Ru(C6H6)(chd) adsorbed on Ru(0001) precovered with 2.5 CN per nm², 1.59 nm² cell, chd: 1,3-cyclohexadiene by rev-vdW-DF2 -> shortest C–Ru bond length between adsorbate and surface 2.28 Å, r_max(Ru–C), adsorbate-internal bonds 2.31 Å, d_max(C-C) within the adsorbate 1.54 Å